- monoclinic TiCr5 [C2/m, no. 12], lattice parameters set to TiV5 values: r²SCAN (remark: without LO-TO splitting) highest phonon wavenumber at q = 0 (without LO–TO splitting) 282 cm^-1
- tetragonal Na2TlPSe4 [I-42m, no. 121]: HSE (remark: without LO-TO splitting) highest phonon wavenumber at q = 0 (without LO–TO splitting) 434 cm^-1
- orthorhombic Ti4CN3 [Amm2, no. 38]: GGA-PBEsol (remark: without LO-TO splitting) highest phonon wavenumber at q = 0 (without LO–TO splitting) 665 cm^-1
- tetragonal AlHCl [I4/mmm, no. 139], lattice parameters set to InHCl values: GGA-PBEsol (remark: without LO-TO splitting) highest phonon wavenumber at q = 0 (without LO–TO splitting) 4161 cm^-1